First-principles data

| Formula | Space group | System | Method | Result |
|---|---|---|---|---|
| IrMg3Zn8 | Cm, no. 8 | neutral Mg monovacancy (next to 1 Ir, 3 Mg and 12 Zn), 36-atom cell | BLYP | density of states within about 0.4 eV of the Fermi level 0.218 states/eV per atom |
| CdHgMg2Te4 | P3m1, no. 156 | (11-20) surface plane, 11.4 Å film | DFT-HSE06 | surface energy 0.2 J/m² |